Simulation summary

crystal & space group & case & theory & result \\
\hline
Br3 Pd1 & No. 12 & - & r2SCAN+D3(BJ)-ATM & volume 27 Å^3/atom \\
CrSeBr & P3m1 & sheet, 3 layers & DFT (LDA) & net magnetic moment μ 1.0 μB per atom \\
Al1 Ca1 Zn3 & No. 107 & indium-on-zinc substitution (4-fold site), 1-in-15 replacement & r2SCAN+rVV10 & DOS within ~0.4 eV of E$_{F}$ 0.377 states/eV per atom \\
(001)-oriented Gd1 P5 surface & No. 11 & t$_{film}$ = 5.2 Å & DFT-PBEsol & avg. NN distance r$_{NN}$ 2.264 Å \\